Calculated properties

BaAg2Sb2 in P4/nmm, (110) surface, 9.5 Å film by r2SCAN+SOC -> surface energy 0.63 J/m2
Co2 Ni7 Pt2 in No. 12 by EAM (force field) -> lowest optical phonon frequency at Γ (imaginary shown as negative) 76.37 1/cm
La2Au4Zn2AlGa in C222 by MACE-MPA-0 (machine-learned potential) -> enthalpy of formation -0.63 eV per atom
In1 Na1 Se2 (11$\bar{2}$0) in No. 166, film 9.9 angstroms in thickness by PBEsol+D3 -> electron affinity χ 3.97 eV
Ni4Zn, (110) film, about 12 Å thick ({210} on the underlying cubic axes), with Pt for the outermost Ni by HSE06 hybrid DFT -> electronic DOS in a window of about ±0.2 eV centered on the Fermi energy 0.227 states/eV per atom, spin polarisation of the electronic states near the Fermi level 2.58 %, largest atomic spin magnetic moment 0.959 μB
I6 La1 Na2 Tl1 in No. 146, V$_\text{I}$[0] (site 2 of 2), periodic cell with 30 atoms by DFT-LDA -> net magnetic moment of the simulation cell (spin only) 1 μB, largest atomic spin magnetic moment 0.194 μB
Ru1 V3 (001) in No. 63, film 8.4 angstroms in thickness by r2SCAN+SOC -> electronic DOS in a window of about ±0.2 eV centered on the Fermi energy 0.997 states/eV per atom
Au4 Ba3 Cu2 (010) in No. 12, film 9.2 angstroms in thickness by r2SCAN meta-GGA -> work function Φ 2.83 eV
Ir3 Nb2 Ru1 in No. 10 by HSE06 hybrid DFT -> computed band gap E$_g$ 0.00 eV
As4 Ca3 Eu1 Ge2 in No. 8 by MACE-MPA-0 (machine-learned potential) -> enthalpy of formation -0.83 eV per atom
HfCrP in P-62m by DFT (PBEsol) (remark: without LO-TO splitting) -> highest-frequency Γ mode without LO–TO splitting 415 1/cm
Bi3InSe6 in Cm, Si substituting for Bi (site 1 of 3), 1 in 9 by HSE06+D3(BJ) (remark: doubtful: it includes the strain energy of another functional's geometry) -> substitution energy 0.99 eV
Fe5 Ge3 in No. 193 by DFT (PBEsol) -> unit cell dimension a 6.845 angstrom, unit-cell parameter c 4.746 angstrom
Rb2LiVO4 in Cmc21, neutral Rb vacancy (7-fold site), 32-atom cell by MS-PBEl -> net magnetic moment of the simulation cell (spin only) 1 μB, largest atomic spin magnetic moment 0.134 μB
Au1 Ca1 Ga1 In1 (110) in No. 36, film 4.2 angstroms in thickness by r2SCAN meta-GGA (remark: doubtful) -> electronic DOS in a window of about ±0.2 eV centered on the Fermi energy 0.782 states/eV per atom
Ge9 Sn7 in No. 8, V$_\text{Ge}$[0] (site 3 of 9), periodic cell with 48 atoms by r2SCAN meta-GGA (remark: doubtful: a label or description may not fit the structure that was computed) -> avg. 1NN radial relaxation around the defect (+ outward, − inward) -0.513 angstrom